Calculated properties

monoclinic Al2O3(100) with a trigonal SiTe2(10-10) overlayer
functional: r2SCAN+rVV10 with HSE06 band edges
remark: this method failed a lab check: a barrier's change between two metals on one substrate
electron barrier: 3.29 eV
hole barrier: 3.34 eV

trigonal HfS2(0001) with a Cu3Au-type NbIr3(111) overlayer
functional: r2SCAN+rVV10 with HSE06 band edges
remark: this method failed a lab check: a barrier's change between two metals on one substrate
electron barrier: 0.241 eV
hole barrier: 1.61 eV

HfSe2 monolayer/Pd(110)
functional: r2SCAN+rVV10 with HSE06 band edges
remark: this method failed a lab check: a barrier's change between two contacts, against spectra
electron barrier: 0.403 eV
hole barrier: 0.733 eV

B3 BeTe(110) with a tetragonal Ti5Te4(110) overlayer
functional: r2SCAN+rVV10 with HSE06 band edges
remark: this method failed a lab check: a barrier's change between two metals on one substrate
electron barrier: 0.676 eV
hole barrier: 1.71 eV